Calculated properties

| compound | system | functional | remark | result |
|---|---|---|---|---|
| free-standing (001) slab of polar orthorhombic (Pca21) HfO$_2$ with 2 cation layers | polar c axis, OH⁻ groups added to the positive face and H⁺ ions to the negative face, 1 of each per 26 Å² surface cell | r2SCAN+rVV10 | not checked against measurements | ⟨d$_M$–O⟩ for μ_2-O at the positive polar surface 1.98 Å; mean QTAIM charge of O with 2 nearest-neighbour cations at the polarisation's positive face -1.27 e; ⟨d$_M$–O⟩ for μ_4-O at the positive polar surface 2.16 Å; mean QTAIM charge of O with 4 nearest-neighbour cations at the polarisation's positive face -1.34 e; mean length of the bonds from OH to its 2 coordinating metal ions at the positive polar termination 2.25 Å; mean Bader charge on OH bonded to 2 cations at the positive polar face -0.70 e |
| free-standing (001) slab of polar orthorhombic (Pca21) Hf$_{0.5}$Zr$_{0.5}$O$_2$ with 4 cation layers | P along c, Hf and Zr ordered on alternate planes, 1×2 in-plane supercell, transfer of 1 O²⁻ per 53 Å² from the negative side to the positive side | r2SCAN+rVV10 | not checked against measurements; it may have no barrier to the lower form; only metastable | ⟨d$_M$–O⟩ for μ_2-O at the positive polar surface 1.98 Å; mean QTAIM charge of O with 2 nearest-neighbour cations at the polarisation's positive face -1.24 e; ⟨d$_M$–O⟩ for μ_4-O at the positive polar surface 2.21 Å; mean QTAIM charge of O with 4 nearest-neighbour cations at the polarisation's positive face -1.35 e |